First-principles data

compound & symmetry & system & method & remark & result \\
\hline
hydrogen-terminated germanium (111) with one Ge-H bond per top-layer atom & - & etch step (*Ge)GeF3 → *GeF + GeF2(g) (GeF2 leaving; once the site has reacted with 2 HF), simulation box with 1.25 nm² in-plane area & r2SCAN+rVV10 & - & Ge-F distance at the transition state (a bond that the reaction forms) 2.92 Å; germanium–fluorine separation in the transition state for the bond that breaks 1.86 angstrom; TS bond distance of the Ge–Ge bond cleaved in the reaction 3.54 angstrom \\
Si(110), with one H on each top Si atom & - & etch step H2O2(g) → H2O (near the surface, with no covalent bond to it) + O (on the site's own Si and its neighbour Si), with the surface's Si-Si (the named bond) parted (the first reaction of H2O2 near the Si-Si chain bond of (*Si)(*SiH)2Si(OH)), 1.25 nm² cell & r2SCAN+rVV10 & not checked against measurements & energy of adsorption before reaction (negative = favourable) -0.42 eV; product energy relative to the separated reactants -5.14 eV \\
additional O adatom on Ir(211) already carrying 9.1 O atoms/nm² & - & slab area 1.09 × 10⁻¹⁴ cm² per cell & rev-vdW-DF2 & this method missed its lab check on clean surfaces; the layer rearranges into a higher form than its reference, and a lower one may exist; the layer has a lower arrangement that the search missed; the search may have missed a lower arrangement of the layer & formation energy relative to H2O(g) and H2(g) 1.25 eV; change in adsorbate binding energy from the clean surface (positive = weakened, negative = strengthened) 1.45 eV \\
H-passivated 4H-SiC(000-1), one H on each outermost C, after 6.1 HF per nm² have been taken up & - & reaction HF(g) → HF(surface, split or whole), periodic surface cell, 0.98 nm² in area & HSE06//r2SCAN+rVV10 & r2SCAN+rVV10 missed its lab check on metals; a rebuilt layer, which a real surface needn't reach; on the hexagonally stacked one of this polytype's two terraces & ΔE_r averaged over coverage from 0 to this value -1.05 eV; interval-averaged reaction energy (coverage from 4.1/nm² to the current coverage) -1.21 eV \\
initially bare Si0.5Ge0.5(100), with buckled dimers (p(2×2)), after adsorbing 4.9 H per nm² & - & reaction H(g) → H(surface), 1.23 nm² cell & RPBE//r2SCAN+rVV10 & r2SCAN+rVV10 missed its lab check on metals; one random arrangement of the alloy & ΔE_r averaged over coverage from 0 to this value -2.87 eV \\
α-aluminum oxide & R-3c & tungsten in an interstitial position (W_{i}), charge +2, spin 1, about S6 symmetry, nucleus: O with 4 Al at 1.81 to 1.98 Å, 4.47 Å from the atom with the most spin, mean of 6 alike & DD-PBE0 on HSE06 geometries & - & isotropic ¹⁷O hyperfine constant A_iso -0.32 MHz; electron–nuclear dipolar coupling constant T for ¹⁷O (A∥ = A_iso + 2T) -0.17 MHz; e²qQ/h for ¹⁷O 2.20 MHz; spin-up minus spin-down electron count in the atom's Voronoi cell 0.001 electrons \\
monoclinic zirconium dioxide & P21/c & scandium-tantalum pair (Sc_{Zr}–Ta_{Zr}), charge 0, atom: Ta with 7 O at 1.94 to 2.24 Å, part of the defect & r2SCAN ΔSCF & such values missed their lab check, which had only other elements; the frozen core may make Ta's shifts 10 to 20% too large & Ta 4f BE shift referenced to the tantalum-on-zirconium defect with charge +1 -0.24 eV; initial-state contribution to the Ta 4f core-level shift relative to substitutional Ta on the Zr site in charge state +1 -0.24 eV; final-state contribution to the Ta 4f core-level shift relative to Ta on the Zr site in charge state +1 0.00 eV \\
single interstitial Ag atom in a-Al2O3 & - & electron chemical potential at midgap & r2SCAN+rVV10 on r2SCAN geometries & not checked against measurements; a learned potential made the glass & q of the most stable charge state 1 e \\
Ru(0001), with a quarter layer of O in hcp hollows (2×2) & - & C atom (bonded to 2 H, N and C; C-N 1.40 Å, C-C 1.52 Å; one of 3 alike) of intact adsorbed Hf(NEt2)4, coverage 0.57 per nm² & r2SCAN ΔSCF on r2SCAN+rVV10 geometries & its lab check passed, but had no case like this & E_B(C 1s) (E_F = 0, calibrated to one experimental line) 285.14 eV \\
CH3C(CH)OH(ads) → CH3C(CH)O(ads) + H(ads) on Al-terminated NiAl(100) & - & - & harmonic transition-state theory on RPBE//rev-vdW-DF2 & - & log10(k_1/s⁻¹), forward step, T = 200 °C 10.9; log10(k_1/s⁻¹), forward step, T = 300 °C 11.2; log10(k_1/s⁻¹), forward step, T = 400 °C 11.4; lg(k_rev/s⁻¹) at 300 °C, site-normalised, unit coverages -3.0 \\
beta-gallium(III) oxide & C2/m & germanium-oxygen pair (Ge_{Ga}–O_{i}), charge +1, at a 6-fold site of Ga and a 3-fold site of O, C1 symmetry, atom: the defect's O, with 1 O and 1 Ge as neighbours & r2SCAN meta-GGA & - & on-site force constant along the stiffest axis (all other atoms fixed) 38.6 eV/Å²; middle eigenvalue of the on-site force-constant matrix with all other atoms held fixed 16.5 eV/Å²; smallest eigenvalue of the on-site force-constant matrix with all other atoms held fixed 2.98 eV/Å² \\
wurtzite aluminum nitride & - & sulfur-sulfur pair (S_{N}–S_{N}), charge -1, spin 1/2, about Cs symmetry, nucleus: S with 4 Al at 2.21 to 2.37 Å, part of the defect, 3.35 Å from the atom with the most spin & PBEsol on HSE06 geometries & the isotropic part lacks core polarization & isotropic ³³S hyperfine constant 2.92 MHz; uniaxial hyperfine constant (A∥ − a)/2 of sulfur-33 0.07 MHz \\
SiH3* on Si-terminated IrSi(011) (b < a < c) at a preadsorbed Cl coverage of 8.9 nm⁻² & - & slab area 1.57 × 10⁻¹⁴ cm² per cell & r2SCAN+rVV10//rev-vdW-DF2 & the same calculation in rev-vdW-DF2 missed its lab check on clean surfaces; an adsorbed state may be short-lived & change in adsorbate binding energy from the clean surface (positive = weakened, negative = strengthened) 0.22 eV \\
β-silicon nitride & - & silicon monovacancy (V_Si), net charge -4 e & PBEsol (partly with r2SCAN force constants) + T-matrix & not checked against measurements; the defect's scattering is probably a little low; a charged defect's resonance can depend on the cell's size; this method makes the pure crystal's conductivity far too high; a lower structure may have been missed; this charge state may not be the stable one & lowest resonance frequency in phonon scattering from the phase shifts, including broad resonances 4.7 THz \\
amorphous ternary oxide containing gallium and zinc in a mole ratio of 2 to 1 & - & Zn atom (bonded to 4 O; 3.89 Å from the defect) at an O vacancy (charge 0; the missing O was bonded to 2 Ga and 2 Zn; nearest metals Zn at 1.6 Å, Zn at 1.6 Å, Ga at 1.9 Å, Ga at 2.5 Å and Ga at 3.5 Å) & HSE06 on r2SCAN geometries & such values missed their lab check; a learned potential made the glass & ⁶⁷Zn C_Q 19.3 MHz \\
amorphous In-Ga-Zn-O (In:Ga:Zn = 2:3:1) & - & O atom (bonded to 2 Ga and 1 Zn; 3.03 Å from the defect) at interstitial H (charge +1; as a hydroxyl; nearest metals Ga at 2.3 Å, Ga at 2.5 Å, Ga at 2.5 Å, Ga at 2.9 Å and Zn at 3.0 Å) & r2SCAN meta-GGA & such values missed their lab check; a learned potential made the glass; includes a lasting rearrangement of the glass & ¹⁷O quadrupolar coupling constant C_Q 5.08 MHz; asymmetry parameter η of the electric field gradient tensor 0.43 \\
single Pd atom adsorbed on monolayer MoTe2 & - & - & DFT (PBEsol) & the same calculation in r2SCAN+rVV10 missed its lab check on barriers & lowest-barrier direction's hop activation energy 0.525 eV \\
reaction 3 Mo(C6H6)2(g) + SiHCl3(g) + H2(g) → Mo3Si(s) + 6 C6H6(g) + 3 HCl(g) & - & - & RPBE//rev-vdW-DF2 & this method missed its lab check, putting depositions too far uphill & ΔE_elec of reaction -4.60 eV; Gibbs free energy of reaction at 200 °C and 1 bar partial pressure of each gas -7.55 eV; Gibbs free energy of reaction at 300 °C and 1 bar partial pressure of each gas -8.16 eV; Gibbs free energy of reaction at 400 °C and 1 bar partial pressure of each gas -8.77 eV \\
cubic yttria & Ia-3 & aluminum-fluorine pair (Al_{Y}–F_{O}), charge +1, on the Y site with 6 O at 2.25 to 2.33 Å, atom: Y with 5 O at 2.21 to 2.41 Å and 1 F at 2.31 Å, 2.3 Å from the defect & r2SCAN meta-GGA & - & Y Bader charge q (ground state) 2.22 e; shift in the QTAIM atomic charge of Y from its value in the defect-free crystal 0.01 e \\
dissociation step [Ru(C2H4NO2)2(H2O)2]⁺ = [Ru(C2H4NO2)2(OH)(H2O)] + H⁺ (aqueous) & - & ligand, in any protonation state: glycinate & r2SCAN-D4/SMD//B3LYP-D4 with 12 explicit outer waters & the same calculation in ωB97M-V/SMD missed its lab check; the method's mean absolute error on like measurements is 2.6 log units & pKa (25 °C) 3.1 \\
amorphous In-Ga-Zn-O (In:Ga:Zn = 10:1:1) & - & 6 Ga atoms, defect-free quenched configuration #6 & r2SCAN with semicore states & such values missed their lab check; a learned potential made the glass & absolute gallium-71 quadrupolar coupling C_Q averaged over all gallium atoms 18.2 MHz; ⁷¹Ga QCC C_Q (mean magnitude over the 4 atoms with oxygen coordination number 4) 15.7 MHz \\
amorphous In-Ga-Zn-O (In:Ga:Zn = 3:1:1) & - & O atom (bonded to 1 In and 2 Ga; 3.82 Å from the defect) at interstitial H (charge -1; as a hydroxyl; nearest metals Ga at 2.5 Å, In at 2.7 Å, Ga at 2.7 Å, In at 2.9 Å and Ga at 3.1 Å) & HSE06 on r2SCAN geometries & such values missed their lab check; a learned potential made the glass; it may ionize in a larger cell; metals trap two of the electrons, and in HSE06 such forms are almost never as stable as charge +1; includes a lasting rearrangement of the glass & ¹⁷O quadrupolar coupling constant C_Q 4.80 MHz \\
Si-O bond hydrolysis in Si(OH)3-OPO(OH)2 (cluster model of phosphosilicate glass) in water with H3PO4 assistance & - & explicit solvation by 3 further H2O, 1 mol dm⁻³ etchant, by an associative mechanism & PBE0-D3(BJ)/SMD//B3LYP-D4 & this method missed its lab check & Gibbs energy of activation at 25 °C taken as the largest increase from the reactants or any preceding minimum 57.1 kJ mol⁻¹; log10 of the reaction rate per bond in 1/s from the Eyring equation at 25 °C with 1 M etchant 2.8 \\
hydroxylated monoclinic HfO2(-111), with 2.3 terminal OH and 2.3 bridging OH per nm² & - & I atom (bonded to Si; one of 2 alike) of intact adsorbed SiI4, coverage 0.76 per nm² & HSE06 ΔSCF on r2SCAN+rVV10 geometries & not checked against measurements; partly dissociated, with a bond stretched by over 18%; at best metastable, as a reacted form is lower & I 3d5/2 core-level shift (CLS) from the line of I bound to Si in gas-phase SiI4 -1.58 eV \\
initially bare amorphous InGaZnO4, then modified (added HCl: 6.0 per nm²) & - & recoil ejection of Cl from the surface, kick along the outward normal to the Cl atom, which has 1 Cl-Zn bond to the surface and lies 0.59 Å below the highest atom, 1.16 nm² cell at 0 K & r2SCAN molecular dynamics & not checked against measurements; the fragment may still share charge with the slab where its flight was stopped; a learned potential made the glass & E_th for recoil ejection 4.98 eV; E_th(recoil)/E_removal(frozen atoms) 1.05 \\
α-cristobalite SiO2(101) slab with 4.9 single Si–OH groups per square nanometer of surface & - & reaction O-TaCl3(OH)* + H2O → O-TaCl2(OH)2* + HCl (co-reactant's ligand exchange; following O-H* + TaCl5 → O-TaCl4* + HCl and then O-TaCl4* + H2O → O-TaCl3(OH)* + HCl; the grafted Ta is bonded to one O and one OH of the surface), simulation box cross-sectional area: 1.63 nm2 & r2SCAN+rVV10 & includes a rearrangement of the surface & change in zero-point energy upon adsorption, before any reaction 0.14 eV \\
interstitial O near the interface of SiO2 with Al0.25Ga0.75N of either polarity & - & 5.1 Å into the Al0.25Ga0.75N from interface 2, the N face, (000-1), of Al0.25Ga0.75N against SiO2, bonded to 2 Al + 2 Ga at charge +2, bonded to 3 Al at charge -2 & HSE06 hybrid DFT & one site in one model; the defect moves or rebonds away from this site & total spin magnetization in charge state +1 1 Bohr magnetons; nearest-neighbour distance of the O atom (O–Al), q = +1 1.883 angstrom; intrinsic atomic orbital (IAO) partial charge of O in charge state +1 -0.77 e; Hirshfeld spin population of the most spin-polarized atom, N, charge state +1 0.49 Bohr magnetons \\
gallium nitride & P63mc & cleavage fracture on a (10-10) plane decorated with Sc_Ga substitutional defects, wurtzite phase, Sc areal density 1.51 nm⁻², i.e. 1 per 4 in-plane primitive cells, no net charge, cleavage between atomic layers separated by 1.84 Å, mixed Ga/N termination on each side & r2SCAN meta-GGA & not checked against measurements & change in rigid work of separation per Sc atom relative to the pure crystal -0.51 eV; maximum traction under rigid separation 35.8 GPa; relative change in cohesive strength (peak traction) vs. the pure crystal -4.3 % \\
clean (111) surface of aluminum & - & band of the Al-Cl stretch of Cl bonded to Al (one mode per cell) at the reacting site after the step MoCl4* → MoCl3* + Cl* (earlier: MoCl5 dissociates at its bond to Cl), computational cell 1.1 nm² in area & r2SCAN+rVV10 & not checked against measurements; the product may have lower forms & infrared intensity I_⊥ (per cell, field perpendicular to the surface plane) 35 km/mol \\
heavily magnesium-doped InAlP2 (P-4m2) with 12.5% indium-site substitution (1.4×10²¹ cm⁻³) & - & ordered-alloy model without spin-orbit coupling, periodic arrangement of neutral dopant atoms, undoped bulk r2SCAN cell dimensions & HSE06 on r2SCAN geometries & this method missed its lab check & optical effective mass along c of the undoped host in the rigid-band approximation at the same hole concentration 0.690 mₑ; optical effective mass in the plane normal to c of the pure host with the Fermi level rigidly shifted to give the same hole density 0.656 mₑ \\
amorphous In-Ga oxide (In:Ga = 1:1) & - & In atom (bonded to 5 O at 2.12 to 2.22 Å), defect-free, quenched sample 5 & r2SCAN with semicore states & such values missed their lab check, which had only other elements; a learned potential made the glass & C_Q(¹¹⁵In) 234 MHz \\
hydroxylated MgO(111), with 13.1 bridging OH per nm² & - & C atom (in C5H7O2, which has no bond to the surface; bonded to O and 2 C; one of 2 alike) of reacted acetylacetone (enol) (split into C5H7O2 (with no bond to the surface) and H (on O)), coverage 1.09 per nm² & r2SCAN ΔSCF on r2SCAN+rVV10 geometries & not checked against measurements; other products may be lower; less sure, as electrons probably drifted into a level that the hole pulls down & core-electron binding-energy shift of C 1s relative to C bonded to O and 2 C in Hacac vapour, C–O 1.25 Å, C–C 1.43 to 1.50 Å -2.68 eV; final-state (screening) part of the C 1s shift (relative to C bonded to O and 2 C in gaseous Hacac, C-O 1.25 Å, C-C 1.43 to 1.50 Å) -0.99 eV \\